Computed values

r2SCAN+rVV10 run on SnSi6C (No. 6) finished: E_form = 0.2 eV per atom
LDA run on Mn2SrSb2 (No. 164) (remark: not the ground state; doubtful) finished: E_form = 0.0 eV per atom
r²SCAN run on ordered CdSnP0.5As1.5 (No. 5) finished: E_form = -0.2 eV per atom
GGA-PBEsol run on WBa2O5 (No. 15) finished: E_form = -2.7 eV per atom
LDA run on Mn3CoMgO8 (No. 186) (remark: not the ground state; doubtful: it includes the strain energy of another functional's geometry) finished: E_form = -1.9 eV per atom
r2SCAN+SOC run on Tl3Ag3TeSe5 (No. 8) (remark: doubtful: it includes the strain energy of another functional's geometry) finished: E_form = -0.2 eV per atom
HSE run on NaRbO (No. 216) finished: E_form = -0.9 eV per atom
HSE run on Al3In3P2Sb4 (No. 156) finished: E_form = -0.3 eV per atom
LDA run on C11b Ni2Ta (remark: doubtful: it includes the strain energy of another functional's geometry) finished: E_form = -0.3 eV per atom
GGA-PBEsol run on La6ZnGaIn4 (I4/mmm) finished: E_form = -0.5 eV per atom
SG4 run on FrScSe2 (P63/mmc) finished: E_form = -1.5 eV per atom
GGA-PBEsol run on ordered In0.4Al0.6P0.4As0.6 (No. 160) finished: E_form = -0.3 eV per atom
MACE-MPA-0 (machine-learned potential) run on Tl3AsO4 (thallium(I) arsenate) (No. 173) finished: E_form = -1.2 eV per atom
r2SCAN+rVV10 run on CrBr2Cl (No. 1) finished: E_form = -1.4 eV per atom
BEEF-vdW run on Na2ZnCl4 (Cmmm) finished: E_form = -1.6 eV per atom
LDA run on HfPtNiCu (Pmmm) finished: E_form = -0.5 eV per atom